First-principles data

r²SCAN+rVV10 predicts that tetragonal AsKMg (No. 129) has a shear modulus of 20 GPa and a Young's modulus of 51 GPa.
DFT (r2SCAN) gives monoclinic AlBaGaO4 (No. 5) a shear modulus of 39 GPa and a Young's modulus of 100 GPa.
DFT (r2SCAN) gives Pt7Sn8ReS8 (P1) a shear modulus of 62 GPa and a Young's modulus of 159 GPa.
r²SCAN+rVV10 predicts that orthorhombic Bi10Ra11 (No. 71) has a shear modulus of 16 GPa and a Young's modulus of 39 GPa.
DFT (r2SCAN) gives orthorhombic LaSn2 (No. 65) a shear modulus of 28 GPa and a Young's modulus of 70 GPa.
DFT (r2SCAN) gives orthorhombic Bi2Hf3Sb (No. 63) a shear modulus of 58 GPa and a Young's modulus of 146 GPa.
DFT (r2SCAN) predicts that triclinic Ag40Au15Hg (No. 1) has a shear modulus of 30 GPa and a Young's modulus of 84 GPa.
DFT (r2SCAN) gives tetragonal B2Nb2Os (No. 128) a shear modulus of 168 GPa and a Young's modulus of 425 GPa.
DFT (r2SCAN) gives tetragonal BiGa2Sb (No. 122) a shear modulus of 30 GPa and a Young's modulus of 74 GPa.
r²SCAN+rVV10 predicts that trigonal GeLiSbTe3 (No. 156) has a shear modulus of 22 GPa and a Young's modulus of 56 GPa.
DFT (r2SCAN) predicts that tetragonal O4ScV2 (No. 141) has a shear modulus of 48 GPa and a Young's modulus of 133 GPa.
r²SCAN+rVV10 predicts that BaNi2Sn2 (C2/m) has a shear modulus of 26 GPa and a Young's modulus of 67 GPa.